Simulation summary

gaseous Si(iPr)3, name: triisopropylsilicon; B2GP-PLYP-D3(BJ)//ωB97X-D3(BJ) (remark: not checked against measurements); vertical ionization potential 6.82 eV; adiabatic ionization energy 5.87 eV; electron affinity (vertical) 0.39 eV; negative-ion vertical detachment energy 1.47 eV